Computed values

RPBE//r2SCAN+rVV10 gives the reaction O-H* + O-Zr(NEtMe)3* → (O)2Zr(NEtMe)2* + HNEtMe (later ligand exchange; following O-H* + Zr(NEtMe)4 → O-Zr(NEtMe)3* + HNEtMe; the grafted Zr is bonded to one O and one OH of the surface) on a-InGaZnO4 with 6.9 OH/nm² (1.16 nm² supercell) (remark: r2SCAN+rVV10 missed its lab check on barriers; a higher saddle may lie on the way; may be largely strain; one patch of a glass that a learned potential made; other bonds change too; the forward barrier counts from a state in which a bond has already changed; the saddle covers only a later part of the step; the saddle covers only part of the step; the saddle may be that of another motion) a reverse barrier (from the adsorbed products) of 0.94 eV.